DFT results

When a surface Al atom (bonded to 5 O; 0.4 Å below the surface's top heavy atom; one of 10 alike) of clean α-Al2O3(1-102) surface is calculated with PBEsol ΔSCF on r2SCAN+rVV10 geometries (remark: its calibration, in a metal, may not carry over), the Al 2p3/2 BE (vs. E_vac, one-point calibration to experiment) is 79.35 eV.

We ran rev-vdW-DF2 on a 5-atom Ni cluster on the bare GaN(10-10) surface (lowest-energy structure found, unreacted with the surface) (remark: the same calculation in r2SCAN+rVV10 missed its lab check) and found that its Eb = [n E_adatom/slab − E_cluster/slab − (n − 1) E_slab]/n is 0.75 eV, its ΔE for detaching one adatom to infinite separation on the surface is 1.15 eV, its energy per atom relative to the bulk metal is 1.10 eV and its energy cost of dividing into two surface-bound clusters with 3 and 2 atoms is 1.03 eV.

When the etch step (*O)2SiF2 + HF(g) → (*O)SiF3 + *OH (HF breaking the Si-O back bond) on F-terminated α-quartz SiO2(0001) (9.7 F/nm²) (1.44 nm² supercell) is calculated with HSE06-D3(BJ)//r2SCAN+rVV10 (remark: not checked against measurements), the adsorption energy E_ads before reaction (negative = exothermic) is -0.23 eV, the ΔE (separated reactants → product) is 0.03 eV and the reaction energy at the most favourable site found (product relative to separated reactants) is -0.28 eV.

When an O atom (bonded to 1 In, 1 Ga and 1 Zn; 3.14 Å from the defect) at interstitial H (charge +1; as a hydroxyl; nearest metals Ga at 2.4 Å, In at 2.7 Å, In at 2.7 Å, Ga at 3.0 Å and Zn at 3.3 Å) in amorphous indium gallium zinc oxide with an atomic ratio of In:Ga:Zn = 1:3:2 is calculated with HSE06 on r2SCAN geometries (remark: such values missed their lab check; a learned potential made the glass), the C_Q (e²qQ/h) of ¹⁷O is 6.31 MHz.

When an In atom (neighbours O at 2.12, 2.13, 2.15, 2.16 and 2.20 Å; nearest metal Zn at 3.05 Å; 2.19 Å from the defect) at an O vacancy (charge +2; the missing O was bonded to 1 In, 1 Ga and 2 Zn; nearest metals In at 2.2 Å, Zn at 2.6 Å, Zn at 2.8 Å, Ga at 2.9 Å and Zn at 3.0 Å) in amorphous indium gallium zinc oxide with an atomic ratio of In:Ga:Zn = 5:1:6 is calculated with HSE06 ΔSCF on r2SCAN geometries (remark: not checked against measurements; a learned potential made the glass; the structure isn't a minimum in HSE06; without the cell's charged background, about 0.2 eV higher per unit of positive charge), the core-electron binding energy shift ΔCEBE of In 3d from the In mean in the defect-free film is 0.58 eV.

We ran HSE06 on r2SCAN geometries on low-density non-crystalline InGaZnO4 (mass density 5.24 g/cm³) (without defects) (remark: such values missed their lab check; a learned potential made the glass) and found that its mean absolute ¹⁷O quadrupolar coupling constant C_Q averaged over 8 quenched samples is 4.25 MHz, its mean absolute ¹⁷O quadrupolar coupling constant C_Q (minimum of 8 quenched samples) is 4.02 MHz, its average absolute oxygen-17 quadrupole coupling constant C_Q (largest of 8 quenched samples) is 4.45 MHz, its scatter (1σ) of the mean size of the quadrupole coupling C_Q of ¹⁷O (over 8 quenched samples) is 0.14 MHz, its mean size of the quadrupole coupling C_Q of ⁶⁷Zn (mean over 8 quenched samples) is 26.3 MHz and its mean size of the quadrupole coupling C_Q of ⁶⁷Zn (lowest of 8 quenched samples) is 23.5 MHz.

When Cl in place of an interfacial Al atom in the Al3Sc(111)/Ti(0001) coincidence cell (on the Al site 0.5 Å from the interface, 1 solute atom per 0.87 nm², 1:4 surface cell match, 0° rotation, Ti strained by -1.6% and -1.6%) is calculated with r2SCAN (remark: not checked against measurements; an idealized interface, with no sites tried inside the Ti), the energy change on moving the solute from a substitutional site in bulk Al3Sc to the segregation site is -1.30 eV.

When hexagonal B1 Sn3 Zr5 in P63/mcm (crystal structure from r2SCAN) is calculated with LAK, the average carrier speed at the Fermi level is 3.55 ×10⁵ m/s.

When Ag migration by the vacancy mechanism in CoSi2 in Fm-3m (on Co's site, paired with a vacancy of Co) is calculated with r2SCAN, the Bader charge on Ag in the most stable configuration is -0.82 e, the Ag magnetic moment in the lowest-energy configuration is 0.0 Bohr magnetons, the relaxation volume Ω_rel of the lowest-energy state is 7.2 Å^3 and the d_min(Ag-Si) in the lowest-energy configuration is 2.51 angstrom.

When the etch step (*Si)GeHCl2 + HF(g) → *SiH + GeHCl2F(g) (HF breaking the last Ge-Si back bond) on H-terminated Si(111) (one H per surface Si atom) (1.15 nm² supercell) is calculated with r2SCAN+rVV10 (remark: its k-points omit Γ, so the gap may be too wide), the bottom of the slab's unoccupied states relative to vacuum at the end of the step, with any evolved gas removed is -3.62 eV.

When an extra Mo atom in amorphous SiBCN with 8% H (charge +1, Fermi level at mid-gap, mean over cells' lowest sites) is calculated with PBEsol on r2SCAN geometries (remark: not checked against measurements; the glass is a bond-switching model; the guest binds to a flaw of the glass in some cells; the glass settled further in some cells; this method may prefer other sites), the solution energy with respect to elemental bulk Mo is 1.23 eV and the solution energy relative to a free molybdenum atom is -5.89 eV.

When the pre-reactive complex of the abstraction TiF4 + H → TiF3 + HF in the gas phase (2S+1 = 2) is calculated with r2SCAN-D4//ωB97X-D3(BJ) (remark: not checked against measurements), the H(298 K) − ΣH(free reactants, 298 K) is -1.4 kJ/mol.

When gaseous Sc(SH)3 (name: tris(sulfanyl)scandium) is calculated with ωB97X-D3(BJ), the central atom–ligand distance d(Sc–S) is 2.371 angstrom and the θ(S–Sc–S) is 120 °.

We ran HSE06 on hexagonal Ir3 Y5 in P63/mcm (crystal structure from r2SCAN) (remark: the structure isn't fully relaxed) and found that its product of bulk resistivity and electron mean free path for current along a, with constant mean free path is 34.5 ×10⁻¹⁶ Ω m², its ρ₀λ product along c (constant mean free path approximation) is 27.0 ×10⁻¹⁶ Ω m² and its resistivity-mean free path product ρλ in the constant-λ approximation (from the orientationally averaged conductivity) is 31.6 ×10⁻¹⁶ Ω m².

We ran RPBE on interstitial N at the coincidence interface of B20 CoSi(001) with Ta-terminated WC-type TaN(0001) (solute coverage 1 atom per 1.54 nm², 8:21 coincidence cell, 0° rotation, TaN strained -0.5% and -1.5%) (remark: the same calculation in r2SCAN missed its lab check; an idealized interface, with no sites tried inside the TaN; the interface was relaxed in a higher electronic state; the host has moments that may be an artifact; the conductor would break within itself first) and found that its Rice-Wang strengthening energy per solute atom (positive = strengthening, negative = embrittling), solute remaining on the TaN surface is -1.84 eV.

We ran r2SCAN-D4//ωB97X-D3(BJ) on the gas-phase dissociative electron attachment e⁻ + InF3(PMe3) → InF3⁻ + PMe3 (remark: not checked against measurements) and found that its thermodynamic threshold energy at 0 K is -0.88 eV.

We ran r2SCAN+rVV10 on a free-standing (100) film of 8 cation layers cut from tetragonal (P42/nmc) Hf0.5Zr0.5O2 (indexed on a 3.6 × 3.6 × 5.2 Å cell, Hf and Zr in alternate planes, at -3% biaxial strain, bare) (remark: not checked against measurements) and found that its relative energy of the identically strained bulk counterpart (unstrained monoclinic P21/c bulk taken as zero) is 123.3 meV per cation.

We ran B2GP-PLYP-D3(BJ)//ωB97X-D3(BJ) on the dissociative attachment process e + GeF3I → F⁻ + GeF2I in the gas phase (remark: not checked against measurements) and found that its thermodynamic threshold energy at 0 K is 1.74 eV.

When the initial uptake of MoCl5 after the inhibitor trimethoxy(propyl)silane (100 Pa; a layer with a one-molecule gap in each cell wherever it stays) on bare Pt(111) as against amorphous SiO2 with 4.1 × 10¹⁴ OH/cm² (at 10 Pa precursor) is calculated with transition-state theory on rev-vdW-DF2//r2SCAN+rVV10 (no better than guessing on published processes) (remark: this method missed its lab check on sticking probabilities; first steps on ideal surfaces, not a film's selectivity; one patch of a glass that a learned potential made; the limits are for a further step that takes 1 s or no time; the slab has a lower form; this approach missed its lab check on selectivity; uptake on Pt(111) is rough; uptake on SiO2 may be too low), the lower limit of log10 of the uptake-rate ratio Pt(111)/SiO2 at 550 °C is 0.3 and the upper bound for the uptake rate on Pt(111) relative to that on SiO2, as log10, at 550 °C is 2.8.

We ran transition-state theory on rev-vdW-DF2//r2SCAN+rVV10 on the reaction Ru(EtCp)2 → C14H17Ru* + H* (by C-H scission; Ru(EtCp)2 = bis(ethylcyclopentadienyl)ruthenium) at a full inhibitor layer of pyridine (bound by pyridine → pyridine*; 2.5 per nm²), less one molecule per cell, on bare Ru(0001) (1.57 nm² cell, gas at 10 Pa) (remark: not checked against measurements; with estimated vibrations) and found that its Ea(from adsorbed state, 250 °C) in the Arrhenius rate law is 0.96 eV, its decadic logarithm of the rate coefficient in s⁻¹ for reaction out of the adsorbed state at 250 °C is 3.6, its log10 of the rate constant of the reverse reaction in s⁻¹ at 250 °C is 9.9 and its log10 of the reaction probability at 250 °C is -5.6.

We ran ωB97M-V/SMD//B3LYP-D4 on hydrolytic cleavage of the silicon–nitrogen bond of the SiCN model compound Si(NH2)3-NHCH3 by H3O⁺ in aqueous acid (3 additional explicit H₂O, etchant at 1 mol L⁻¹, associative reaction path) (remark: this method missed its lab check; the change with temperature is unreliable; probably overstates the barrier, as another protonated group would leave first; ωB97M-V's Si-N barriers are far below those from measured etch rates) and found that its activation free energy at 80 °C (largest rise from the reactants or any earlier minimum) is 41.0 kJ/mol, its lg(k/s⁻¹) per bond from Eyring theory at 80 °C and c(etchant) = 1 mol/L is 6.8, its activation free energy at 160 °C (largest rise from the reactants or any earlier minimum) is 40.2 kJ/mol and its lg(k/s⁻¹) per bond from Eyring theory at 160 °C and c(etchant) = 1 mol/L is 8.1.

When a free-standing 1.76 nm thick (111) film of cubic metallic rhodium in Fm-3m (8-atomic-layer slab, ordered O adsorption on the top side at a coverage of 8 × 10¹⁴ atoms/cm²) is calculated with PBEsol on rescaled r2SCAN geometries (remark: functionals differ widely on its moments), the highest atom-resolved magnetic moment is 0.00 Bohr magnetons.

When the gas-phase silylation NbF5 + SiH4 → Nb(SiH3)F4 + HF is calculated with transition-state theory with Eckart tunneling on ωB97M-V//ωB97X-D3(BJ) (remark: not checked against measurements), the log10 of the ratio of reaction rate to collision rate at 100 °C in the high-pressure limit is -28.7, the log10 of the ratio of reaction rate to collision rate at 200 °C in the high-pressure limit is -23.4, the log10 of the ratio of reaction rate to collision rate at 300 °C in the high-pressure limit is -19.9 and the log10 of the ratio of reaction rate to collision rate at 400 °C in the high-pressure limit is -17.4.

When one Nb atom on free-standing monolayer graphene with a pore from four removed atoms (one C and its three nearest neighbours) edged by 6 atoms each bearing one H is calculated with HSE06+rVV10 on r2SCAN+rVV10 geometries (remark: the same calculation in r2SCAN+rVV10 missed its lab check; a lower state that displaces an atom of the sheet isn't counted), the Eb at the lowest-energy site, relative to the free atom (positive = bound) is 3.08 eV and the energy at the most stable site relative to an adatom on the pristine sheet is -1.88 eV.

We ran rev-vdW-DF2 on CH2 adsorbed on Si-terminated C54-TiSi2(111) and found that its Bader charge on the adsorbate (net) is -1.33 e, its ΔWF on adsorption, 1.36 nm² per adsorbate is -0.21 eV and its highest harmonic vibrational frequency of the adsorbate is 3016 cm^-1.

When gaseous TeBr(NH2) (name: amidobromotellurium) is calculated with ωB97M-V//ωB97X-D3(BJ), the Te 5p character of the orbital vacated on vertical ionization is 81 %, the Br 4p character of the orbital vacated on vertical ionization is 17 % and the root-mean-square (RMS) radius of the orbital from which the electron is removed in vertical ionization is 1.8 angstrom.

We ran optB88-vdW//rev-vdW-DF2 on Ni(CH2CHCH2)2* -> Ni(CH2CHCH2)(CH2CHCH)* + H* on δ-Ni2Si(100) with Ni termination, in the b < a < c setting (remark: this method puts whole depositions too far uphill) and found that its reaction energy relative to isolated adsorbed species, without coadsorbate interactions is 0.16 eV.

We ran LDA on wurtzite ZnO with Y on 8.33% of the cation sites and compensating vacancies on 4.17% of the cation sites (stress-free, one quasi-random Zn42Y4O48 cell, single domain) (remark: not checked against measurements) and found that its elastic tensor component C11 is 155 GPa, its elastic tensor component C12 is 99 GPa, its elastic tensor component C13 is 94 GPa, its elastic tensor component C33 is 195 GPa and its elastic tensor component C44 is 34 GPa.

When a single W adatom on one layer of pseudomorphic W on Ta(110) is calculated with transition-state theory on RPBE with r2SCAN+rVV10's prefactor (remark: not checked against measurements; the added element's arrangement is assumed), the single-path hopping rate in the most favorable direction at 25 °C is 2.7e-07 s⁻¹, the single-path hopping rate in the most favorable direction at 100 °C is 0.0018 s⁻¹, the single-path hopping rate in the most favorable direction at 250 °C is 40 s⁻¹ and the single-path hopping rate in the most favorable direction at 400 °C is 11000 s⁻¹.

When a Mo interstitial in monoclinic hafnium dioxide (charge -3, spin 1/2, about C1 symmetry, nucleus: O with 4 Hf at 2.17 to 2.28 Å and 1 Mo at 2.23 Å, 2.23 Å from the atom with the most spin) is calculated with HSE06 (remark: this charge is never the stable one), the ¹⁷O isotropic hyperfine coupling constant is -43.2 MHz, the ¹⁷O dipolar hyperfine coupling T (A∥ = a_iso + 2T) is -3.34 MHz, the nuclear quadrupole coupling constant of ¹⁷O is -1.57 MHz, the η_EFG is 0.37, the spin-up minus spin-down electron count in the atom's Voronoi cell is 0.023 electrons and the Ns↑ − Ns↓ in the atom's PAW sphere is 0.005 electrons.

When the etch step (*Ge)2(*GeH)Si(OH) + HF(g) + HF(g) → (*Ge)2(*GeH)SiF + HF(g) + H2O(g) (HF replacing OH, with a second HF as the proton's relay) on Si0.5Ge0.5(100) fully covered by OH–Si–Ge–H dimers, with the adsorbates on alternating sides of the row (Si site with initial bond lengths Si-O 1.66 Å and Si-Ge 2.39, 2.39, 2.46 Å, breaking the 1.66 Å bond, 1.22 nm² cell) is calculated with transition-state theory on HSE06-D3(BJ)//r2SCAN+rVV10 with a CCSD(T) cluster correction (remark: r2SCAN+rVV10 missed its lab check on barriers; one random arrangement of the alloy), the log₁₀ of the surface reaction rate constant k (s⁻¹) from the adsorbed state at 25 °C is -4.8, the log₁₀ of the surface reaction rate constant k (s⁻¹) from the adsorbed state at 250 °C is 2.3 and the log₁₀ of the surface reaction rate constant k (s⁻¹) from the adsorbed state at 600 °C is 6.0.

When the reaction W((CH3)3CN)(N(CH3)2)2* → W((CH3)3CN)(N(CH3)2)* + N(CH3)2* on W(110) is calculated with harmonic transition-state theory on r2SCAN+rVV10//rev-vdW-DF2 (remark: the same calculation in rev-vdW-DF2 missed its lab check on barriers), the decadic logarithm of the forward rate coefficient in s⁻¹ at 200 °C is 2.2, the decadic logarithm of the forward rate coefficient in s⁻¹ at 300 °C is 4.2, the decadic logarithm of the forward rate coefficient in s⁻¹ at 400 °C is 5.6 and the log10(k_rev/s⁻¹) at 300 °C, per site at unit coverages is -0.9.